First-principles data

MnFe8Ni3 in Pmmm, 2.5 GPa
functional: PBEsol+DMFT
calculated band gap: 0.00 eV

TaNbSi3C5 in P3m1, -1% uniaxial strain along [1-100]
functional: SevenNet-0 (machine-learned potential)
volume: 11.8 Å³ per atom